We ran HSE06 on r2SCAN geometries on an O atom (of a hydroxyl; neighbours Ga at 1.90 Å (which has 3 O), Ga at 1.94 Å (5 O); H at 0.973 Å; 0.97 Å from the defect) at interstitial H (charge -1; as a hydroxyl; nearest metals Ga at 2.5 Å, Ga at 2.6 Å, In at 2.8 Å, In at 3.0 Å and In at 3.1 Å) in amorphous In-Ga-O with In:Ga = 1:2 (remark: such values missed their lab check; a learned potential made the glass; metals trap two of the electrons, and in HSE06 such forms are almost never as stable as charge +1; includes a lasting rearrangement of the glass; the sign means little, as η is near 1) and found that its quadrupole coupling C_Q of ¹⁷O is 7.10 MHz and its field-gradient asymmetry η is 0.94.